Computed values

1. ordered W0.25Mo0.75SeTe, atomically thin sheet: HSEsol (remark: doubtful) ionization energy 5.94 eV
2. (100) CuTa2O6 surface (No. 2), 14.6 Å thick layer: HSEsol (remark: not the ground state) ionization energy 7.35 eV
3. Cd3ZnS3Te (P3m1), (11-20) surface, 4.1 Å film: HISS ionization energy 6.90 eV
4. ordered In0.75Ga0.25Se0.75S0.25, atomically thin sheet: TM ionization energy 6.04 eV